Calculated properties

Crystal  Space group  lab value  Functional  Remark  Result
AlAsO4  P3121  formation enthalpy -1431.1 kJ/mol, or -2.4721 eV/atom (298.15 K)  DFT-PBE  doubtful: it includes the strain energy of another functional's geometry  enthalpy of formation -1.91 eV atom⁻¹
SnSi3  P-4m2  -  GFN1-xTB (tight binding)  doubtful: the cell and its end members may not have kept one structure  mixing enthalpy (reference states: Sn and Si, both in space group I41/amd) -30.56 meV/atom